rev-vdW-DF2//r2SCAN+rVV10 gives the etch reaction YF3(s) + 3 HCl(g) → YCl3(g) + 3 HF(g) of crystalline YF₃ [Pnma] (remark: only r2SCAN+rVV10 has a lab check's verdict) a total reaction energy per atom removed of 4.42 eV. rev-vdW-DF2//r2SCAN+rVV10 predicts that the reaction Zn* + 2 F* + HCl(g) → Zn vacancy + ZnFCl(g) + HF(g) at a top Zn atom (originally bonded to 4 F and 1 O) on fluorinated wurtzite ZnO(10-10) with 11.9 F/nm² (1.34 nm² supercell) (remark: r2SCAN+rVV10 missed its lab check on which materials etch; the surface is metastable, as it has a lower form) has a total reaction energy per atom removed of 1.60 eV. r2SCAN+rVV10 predicts that the reaction Hf* + 4 Cl* + 2 Hacac(g) → Hf vacancy + HfCl2(acac)2(g) + 2 HCl(g) at a top Hf atom (originally bonded to 4 O and 3 Cl) on m-HfO₂(-111) chlorinated to 9.2 Cl per nm² (1.31 nm² supercell) (remark: this method missed its lab check on which materials etch; includes the strain of a crowded layer; may include a rearrangement of the surface) has a total reaction energy per atom removed of 0.52 eV. HSE06-D3(BJ)//r2SCAN+rVV10 predicts that the reaction Ga* + 3 F* + 3 Hhfac(g) → Ga vacancy + Ga(hfac)3(g) + 3 HF(g) at a top Ga atom (originally bonded to 3 F and 2 O) on fluorinated β-Ga₂O₃(010) with 11.6 F/nm² (1.37 nm² supercell) (remark: r2SCAN+rVV10 missed its lab check on which materials etch; the surface is metastable, as it has a lower form) has a total reaction energy per atom removed of 2.93 eV. RPBE//r2SCAN+rVV10 predicts that the reaction Ga* + 3 F* + 2 Hhfac(g) → Ga vacancy + GaF(hfac)2(g) + 2 HF(g) at a top Ga atom (originally bonded to 5 F) on GaF3(01-12) at its fivefold site (2.01 nm² cell) (remark: r2SCAN+rVV10 missed its lab check on which materials etch) has a total reaction energy per atom removed of 1.90 eV. ωB97M-V//r2SCAN+rVV10 gives the reaction Ti* + 4 F* + Hacac(g) → Ti vacancy + TiF3(acac)(g) + HF(g) at a top Ti atom (originally bonded to 4 O and 2 F) on fluorinated anatase TiO₂(101) at an F density of 10.3 per nm² (1.16 nm² supercell) (remark: r2SCAN+rVV10 missed its lab check on which materials etch) a total reaction energy per atom removed of 3.52 eV. HSE06-D3(BJ)//r2SCAN+rVV10 gives the reaction Sn* + 4 F* + 3 HCl(g) → Sn vacancy + SnFCl3(g) + 3 HF(g) at a top Sn atom (originally bonded to 6 F) on SnF₄(001) slab (1.65 nm² supercell) (remark: r2SCAN+rVV10 missed its lab check on which materials etch) a total reaction energy per atom removed of 2.64 eV. r2SCAN+rVV10 predicts that the reaction Zr* + 4 F* + PMe3(g) → Zr vacancy + ZrF4(PMe3)(g) at a top Zr atom (originally bonded to 6 F) on β-ZrF₄ (-111) facet (1.80 nm² supercell) (remark: not checked against measurements) has a total reaction energy per atom removed of 1.83 eV. RPBE//r2SCAN+rVV10 gives the etch reaction MgF2(s) + 2 Hacac(g) → Mg(acac)2(g) + 2 HF(g) of crystalline MgF₂ [P42/mnm] (remark: only r2SCAN+rVV10 has a lab check's verdict) a total reaction energy per atom removed of 1.83 eV. r2SCAN+rVV10 predicts that the reaction Zr* + 4 Hacac(g) → Zr vacancy holding 4 H + Zr(acac)4(g) at a top Zr atom (originally bonded to 6 O) on m-ZrO₂(-111), clean surface (1.33 nm² supercell) (remark: this method missed its lab check on which materials etch) has a total reaction energy per atom removed of -2.40 eV. ωB97M-V//r2SCAN+rVV10 predicts that the reaction Zr* + 4 F* + 3 Al(CH3)3(g) → ZrF(CH3)3(g) + 3 AlF(CH3)2(g) at the added Zr atom (originally bonded to 6 F) on β-ZrF₄(100) with one extra ZrF₄ unit (1.54 nm² supercell) (remark: r2SCAN+rVV10 missed its lab check on which materials etch) has a total reaction energy per atom removed of 2.98 eV. r2SCAN+rVV10 gives the etch reaction CuCl2(s) + 2 HI(g) → CuI2(g) + 2 HCl(g) of crystalline CuCl₂ [C2/m] a total reaction energy per atom removed of 1.19 eV. RPBE//r2SCAN+rVV10 predicts that the reaction Ni* + 2 Cl* + 2 HCOOH(g) → Ni vacancy + Ni(HCOO)2(g) + 2 HCl(g) at a top Ni atom (originally bonded to 5 Cl) on NiCl₂(10-14) slab (1.44 nm² supercell) (remark: r2SCAN+rVV10 missed its lab check on which materials etch; another spin state is close in energy) has a total reaction energy per atom removed of 2.20 eV. RPBE//r2SCAN+rVV10 gives the reaction Al* + 3 CH3COOH(g) → Al vacancy holding 3 H + Al(CH3COO)3(g) at a top Al atom (originally bonded to 3 O) on bare α-Al2O3(0001) (1.37 nm² cell) (remark: r2SCAN+rVV10 missed its lab check on which materials etch) a total reaction energy per atom removed of -1.68 eV. rev-vdW-DF2//r2SCAN+rVV10 gives the reaction In* + 3 F* + 2 CH4(g) → In vacancy + InF(CH3)2(g) + 2 HF(g) at a top In atom (originally bonded to 3 O and 3 F) on F-terminated bixbyite In₂O₃(111) (3.4 F nm⁻²) (1.78 nm² supercell) (remark: r2SCAN+rVV10 missed its lab check on which materials etch) a total reaction energy per atom removed of 6.75 eV. ωB97M-V//r2SCAN+rVV10 gives the reaction La* + 3 F* + NMe3(g) → La vacancy + LaF3(NMe3)(g) at a top La atom (originally bonded to 9 F) on LaF₃(0001) slab (1.33 nm² supercell) (remark: not checked against measurements) a total reaction energy per atom removed of 5.35 eV. HSE06-D3(BJ)//r2SCAN+rVV10 gives the etch reaction 1/2 Y2O3(s) + 3 HCl(g) + TMEDA(g) → YCl3(TMEDA)(g) + 1.5 H2O(g) (TMEDA = tetramethylethylenediamine) of crystalline Y₂O₃ [Ia-3] (remark: only r2SCAN+rVV10 has a lab check's verdict) a total reaction energy per atom removed of -1.22 eV. r2SCAN+rVV10 predicts that the reaction Sc* + 3 F* + 2 Sn(acac)2(g) → Sc vacancy + ScF(acac)2(g) + 2 SnF(acac)(g) at a top Sc atom (originally bonded to 6 F) on hexacoordinate site on the (100) face of ScF₃ (1.62 nm² supercell) (remark: this method missed its lab check on which materials etch; includes a rearrangement of the surface; the vacancy's form may be peculiar to r2SCAN+rVV10) has a total reaction energy per atom removed of 2.92 eV. ωB97M-V//r2SCAN+rVV10 predicts that the reaction Ca* + 2 F* + 2 Hhfac(g) → Ca vacancy + Ca(hfac)2(g) + 2 HF(g) at a top Ca atom (originally bonded to 7 F) on CaF₂(111) slab (1.52 nm² supercell) (remark: r2SCAN+rVV10 missed its lab check on which materials etch) has a total reaction energy per atom removed of 4.86 eV. ωB97M-V//r2SCAN+rVV10 predicts that the etch reaction AlF3(s) + THF(g) → AlF3(THF)(g) of crystalline AlF₃ [R-3c] (remark: only r2SCAN+rVV10 has a lab check's verdict) has a total reaction energy per atom removed of 1.51 eV. RPBE//r2SCAN+rVV10 predicts that the reaction Al* + 3 F* + 2 Sn(acac)2(g) → Al vacancy + AlF(acac)2(g) + 2 SnF(acac)(g) at a top Al atom (originally bonded to 4 F and 2 O) on amorphous AlOF (in a rebuilt form of the surface, 1.39 nm² cell) (remark: r2SCAN+rVV10 missed its lab check on which materials etch; one site of one small amorphous model) has a total reaction energy per atom removed of 1.39 eV. r2SCAN+rVV10 predicts that the etch reaction MgCl2(s) + Hacac(g) → MgCl(acac)(g) + HCl(g) of crystalline MgCl₂ [R-3m] has a total reaction energy per atom removed of 2.02 eV. rev-vdW-DF2//r2SCAN+rVV10 gives the reaction Hf* + 4 F* + 3 HCOOH(g) → Hf vacancy + HfF(HCOO)3(g) + 3 HF(g) at a top Hf atom (originally bonded to 6 F) on HfF₄ (amorphous) (1.39 nm² supercell) (remark: r2SCAN+rVV10 missed its lab check on which materials etch; one site of one small amorphous model) a total reaction energy per atom removed of 2.85 eV. r2SCAN+rVV10 predicts that the reaction Ni* + 2 F* + 2 Hacac(g) → Ni vacancy + Ni(acac)2(g) + 2 HF(g) at a top Ni atom (originally bonded to 5 F) on NiF₂(110) slab (1.20 nm² supercell) (remark: this method missed its lab check on which materials etch; another spin state is close in energy) has a total reaction energy per atom removed of 3.78 eV. rev-vdW-DF2//r2SCAN+rVV10 predicts that the reaction La* + 3 Hacac(g) → La vacancy holding 3 H + La(acac)3(g) at a top La atom (originally bonded to 6 O) on clean (0001) face of hexagonal-phase La₂O₃ (1.20 nm² supercell) (remark: r2SCAN+rVV10 missed its lab check on which materials etch) has a total reaction energy per atom removed of -1.65 eV. rev-vdW-DF2//r2SCAN+rVV10 predicts that the reaction Zn* + 2 Cl* + 2 THF(g) → Zn vacancy + ZnCl2(THF)2(g) at a top Zn atom (originally bonded to 4 Cl) on δ-ZnCl2(100) (1.82 nm² cell) (remark: not checked against measurements) has a total reaction energy per atom removed of 0.84 eV. rev-vdW-DF2//r2SCAN+rVV10 predicts that the reaction In* + 3 F* + 3 SiH4(g) → In vacancy + InH3(g) + 3 SiH3F(g) at a top In atom (originally bonded to 6 F) on InF₃(01-12) slab (1.17 nm² supercell) (remark: r2SCAN+rVV10 missed its lab check on which materials etch) has a total reaction energy per atom removed of 2.25 eV. HSE06-D3(BJ)//r2SCAN+rVV10 gives the reaction Co* + 2 Cl* + 2 H2(g) → Co vacancy + CoH2(g) + 2 HCl(g) at a top Co atom (originally bonded to 5 Cl) on CoCl2(10-14) (1.49 nm² cell) (remark: r2SCAN+rVV10 missed its lab check on which materials etch) a total reaction energy per atom removed of 6.17 eV. rev-vdW-DF2//r2SCAN+rVV10 gives the reaction Sr* + 2 F* + 2 H(Me2amd)(g) → Sr vacancy + Sr(Me2amd)2(g) + 2 HF(g) (Me2amd = N,N'-dimethylacetamidinate) at a top Sr atom (originally bonded to 7 F) on SrF2(111) (1.29 nm² cell) (remark: r2SCAN+rVV10 missed its lab check on which materials etch) a total reaction energy per atom removed of 7.12 eV. HSE06-D3(BJ)//r2SCAN+rVV10 gives the reaction Ag* + Cl* + HNMe2(g) → Ag vacancy + Ag(NMe2)(g) + HCl(g) at a top Ag atom (originally bonded to 4 Cl) on AgCl(100) slab (1.81 nm² supercell) (remark: r2SCAN+rVV10 missed its lab check on which materials etch; the whole slab distorted, so it may not be the real surface) a total reaction energy per atom removed of 4.68 eV.